Q: What does HISS give for an O vacancy near the interface of amorphous Al2O3 on amorphous In3GaZn2O8 (1.3 Å into the amorphous In3GaZn2O8 from interface 1) (remark: one site in one model; shallow levels aren't counted; a nearby site is lower; a lower state of another sort isn't counted; a lower structure may be missing)?
A: The stable charge state across the a-In3GaZn2O8 band gap is 2 e.

Q: What does HISS give for Si on In's site near the interface of amorphous HfO2 on amorphous In3GaZn2O8 (3.3 Å into the amorphous In3GaZn2O8 from interface 1) (remark: one site in one model; shallow levels aren't counted)?
A: The stable charge state across the a-In3GaZn2O8 band gap is 1 e.